DFT results

crystal  symmetry  system  method  remark  quadrupole coupling constant CQ(²⁷Al) [MHz]  net spin within the atom's Voronoi cell [electrons]
α-Al2O3  R-3c  Si on Al's site next to a vacancy of Al, charge -1, spin 1/2, about C1 symmetry, nucleus: Al with 6 O at 1.83 to 1.97 Å, 1.87 Å from the atom with the most spin  PBEsol on HSE06 geometries  -  -1.91  -0.004
wurtzite AlN  P63mc  interstitial H next to interstitial H, charge -1, spin 1/2, about C3v symmetry, nucleus: Al with 4 N at 1.87 to 1.90 Å and 1 H at 2.00 Å, 2.0 Å from the atom with the most spin, mean of 3 alike  r²SCAN on HSE06 geometries  this charge is never the stable one  -1.09  0.001